CoF₆KSc (space group P312) by r2SCAN+U shifted to the HSE06 gap -> zero-frequency electronic refractive index 1.43, ε∞ 2.05, index of refraction at 589 nm 1.44, Δn (long-wavelength limit) 0.027, Δn(589 nm) 0.029, Abbe value 75
C₃CsN₃Se₃ (space group C2/c) by r2SCAN+rVV10 shifted to the HSE06 gap -> zero-frequency electronic refractive index 2.23, ε∞ 4.96, index of refraction at 589 nm 2.65, Δn (long-wavelength limit) 0.969, Δn(589 nm) 1.824, direct absorption edge (α = 1 μm⁻¹) 2.39 eV
MgInGaS4 (space group Imma) by r2SCAN shifted to the HSE06 gap -> zero-frequency electronic refractive index 2.47, ε∞ 6.12, index of refraction at 589 nm 2.70, Δn (long-wavelength limit) 0.014, Δn(589 nm) 0.072, direct absorption edge (α = 1 μm⁻¹) 2.06 eV
ClF₆Rb₂W (space group P1) by r2SCAN+U shifted to the HSE06 gap -> zero-frequency electronic refractive index 1.52, ε∞ 2.32, index of refraction at 589 nm 1.56, Δn (long-wavelength limit) 0.020, Δn(589 nm) 0.028, direct absorption edge (α = 1 μm⁻¹) 2.54 eV
CsMgScS3 (space group Cmcm) by r2SCAN+rVV10 shifted to the HSE06 gap -> zero-frequency electronic refractive index 2.15, ε∞ 4.63, index of refraction at 589 nm 2.26, Δn (long-wavelength limit) 0.108, Δn(589 nm) 0.144, Abbe value 14
DyH₂I₄Nd (space group P6̄m2) by r2SCAN+rVV10 shifted to the HSE06 gap -> zero-frequency electronic refractive index 2.31, ε∞ 5.32, index of refraction at 589 nm 2.41, Δn (long-wavelength limit) 0.023, Δn(589 nm) 0.036, Abbe value 17
NaCaHoBr6 (space group P-31c) by r2SCAN+rVV10 shifted to the HSE06 gap -> zero-frequency electronic refractive index 1.79, ε∞ 3.22, index of refraction at 589 nm 1.83, Δn (long-wavelength limit) 0.015, Δn(589 nm) 0.016, Abbe value 32
Ca4PrO(BO3)3 (space group Cm) by r2SCAN shifted to the HSE06 gap -> zero-frequency electronic refractive index 1.72, ε∞ 2.96, index of refraction at 589 nm 1.74, Δn (long-wavelength limit) 0.028, Δn(589 nm) 0.029, Abbe value 56
C₁₂H₁₆CuN₂O₈ (space group P1̄) by r2SCAN+rVV10 shifted to the HSE06 gap -> zero-frequency electronic refractive index 1.67, ε∞ 2.78, index of refraction at 589 nm 1.69, Δn (long-wavelength limit) 0.288, Δn(589 nm) 0.307, Abbe value 45
LiNbSiO5 (space group C2/c) by r2SCAN shifted to the HSE06 gap -> zero-frequency electronic refractive index 1.91, ε∞ 3.65, index of refraction at 589 nm 1.96, Δn (long-wavelength limit) 0.118, Δn(589 nm) 0.134, Abbe value 26
Ag2HfTe3 (space group P21/m) by r2SCAN+rVV10 shifted to the HSE06 gap -> zero-frequency electronic refractive index 3.36, ε∞ 11.3, index of refraction at 589 nm 3.89, Δn (long-wavelength limit) 0.591, Δn(589 nm) 0.968, direct absorption edge (α = 1 μm⁻¹) 0.81 eV
UHBrCl (space group R3m) by r2SCAN+rVV10 shifted to the HSE06 gap -> zero-frequency electronic refractive index 2.13, ε∞ 4.55, index of refraction at 589 nm 2.31, Δn (long-wavelength limit) 0.213, Δn(589 nm) 0.389, direct absorption edge (α = 1 μm⁻¹) 2.34 eV